First-principles data

When an unsupported 7-cation-layer (011) slab cleaved from ferroelectric o-Hf<sub>0.5</sub>Zr<sub>0.5</sub>O<sub>2</sub> (Pca21) (polar axis c, Hf and Zr in alternate planes, bare) is calculated with r2SCAN+rVV10 (remark: not checked against measurements; it may have no barrier to the lower form; only metastable), the mean QTAIM charge of the cations in cation plane 1 from the surface at the positive end of the polarization is 2.58 e, the mean QTAIM charge of the cations in cation plane 2 from the surface at the positive end of the polarization is 2.66 e, the mean QTAIM charge of the cations in cation plane 3 from the surface at the positive end of the polarization is 2.66 e, the mean QTAIM charge of the cations in cation plane 4 from the surface at the positive end of the polarization is 2.67 e, the mean QTAIM charge of the cations in cation plane 5 from the surface at the positive end of the polarization is 2.67 e and the mean QTAIM charge of the cations in cation plane 6 from the surface at the positive end of the polarization is 2.66 e.
When a free-standing (110) film of 4 cation layers cut from non-polar orthorhombic (Pbcn) ZrO2 (indexed on a 5.0 × 5.6 × 5.2 Å cell, bare) is calculated with r2SCAN+rVV10 (remark: not checked against measurements; the Pbcn crystal isn't quite a minimum; it may have no barrier to the lower form; only metastable), the cation Bader charge averaged over cation layer 1 on both sides (layer 1 = outermost) is 2.63 e and the cation Bader charge averaged over cation layer 2 on both sides (layer 1 = outermost) is 2.68 e.
When an unsupported 5-cation-layer (111) slab cleaved from ferroelectric o-HfO<sub>2</sub> (Pca21) (polar axis c, with 1 H2O taken up on each face and 1 × (H⁺ taken off on the positive face and H⁺ added on the negative face) per 45 Å² cell) is calculated with r2SCAN+rVV10 (remark: not checked against measurements), the mean QTAIM charge of the cations in cation plane 1 from the surface at the positive end of the polarization is 2.64 e, the mean QTAIM charge of the cations in cation plane 2 from the surface at the positive end of the polarization is 2.66 e, the mean QTAIM charge of the cations in cation plane 3 from the surface at the positive end of the polarization is 2.67 e, the mean QTAIM charge of the cations in cation plane 4 from the surface at the positive end of the polarization is 2.67 e and the mean QTAIM charge of the cations in cation plane 5 from the surface at the positive end of the polarization is 2.65 e.
We ran r2SCAN+rVV10 on an isolated slab of 6 cation layers cleaved from bulk rutile TiO<sub>2</sub> (P42/mnm) along the (100) plane (2×2 cell, with 1 × (O replaced by 2 F) on each face per 54 Å² cell) (remark: not checked against measurements) and found that its average Bader charge per cation in cation layer 1 from the higher-E<sub>vac</sub> surface is 2.30 e, its average Bader charge per cation in cation layer 2 from the higher-E<sub>vac</sub> surface is 2.35 e, its average Bader charge per cation in cation layer 3 from the higher-E<sub>vac</sub> surface is 2.36 e, its average Bader charge per cation in cation layer 4 from the higher-E<sub>vac</sub> surface is 2.36 e, its average Bader charge per cation in cation layer 5 from the higher-E<sub>vac</sub> surface is 2.35 e and its average Bader charge per cation in cation layer 6 from the higher-E<sub>vac</sub> surface is 2.30 e.
When a (110) slab in vacuum with 16 cation layers cleaved from bulk rock-salt ZnO (space group Fm-3m) (bare) is calculated with r2SCAN+rVV10 (remark: not checked against measurements), the cation Bader charge averaged over cation layer 1 on both sides (layer 1 = outermost) is 1.23 e, the cation Bader charge averaged over cation layer 2 on both sides (layer 1 = outermost) is 1.30 e, the cation Bader charge averaged over cation layer 3 on both sides (layer 1 = outermost) is 1.32 e, the cation Bader charge averaged over cation layer 4 on both sides (layer 1 = outermost) is 1.32 e, the cation Bader charge averaged over cation layer 5 on both sides (layer 1 = outermost) is 1.32 e and the cation Bader charge averaged over cation layer 6 on both sides (layer 1 = outermost) is 1.32 e.
When an unsupported (0001) slab of corundum-type α-Ga<sub>2</sub>O<sub>3</sub> (space group R-3c) containing 4 cation layers (indexed on a 5.0 × 5.0 × 13.4 Å cell, bare) is calculated with r2SCAN+rVV10 (remark: not checked against measurements), the cation Bader charge averaged over cation layer 1 on both sides (layer 1 = outermost) is 1.91 e and the cation Bader charge averaged over cation layer 2 on both sides (layer 1 = outermost) is 1.97 e.
When a free-standing (01-11) film of 6 cation layers cut from hexagonal (P-3m1) La2O3 (indexed on a 3.9 × 3.9 × 6.1 Å cell, 2×1 cell, with 3 H2O taken up on each face per 55 Å² cell) is calculated with r2SCAN+rVV10 (remark: not checked against measurements), the cation Bader charge averaged over cation layer 1 on both sides (layer 1 = outermost) is 2.13 e, the cation Bader charge averaged over cation layer 2 on both sides (layer 1 = outermost) is 2.09 e and the cation Bader charge averaged over cation layer 3 on both sides (layer 1 = outermost) is 2.08 e.
When a free-standing (110) film of 7 cation layers cut from zinc blende (F-43m) GaN (indexed on a 4.5 × 4.5 × 4.5 Å cell, bare) is calculated with r2SCAN+rVV10 (remark: not checked against measurements), the cation Bader charge averaged over cation layer 1 on both sides (layer 1 = outermost) is 1.52 e, the cation Bader charge averaged over cation layer 2 on both sides (layer 1 = outermost) is 1.60 e, the cation Bader charge averaged over cation layer 3 on both sides (layer 1 = outermost) is 1.60 e and the cation Bader charge averaged over cation layer 4 on both sides (layer 1 = outermost) is 1.61 e.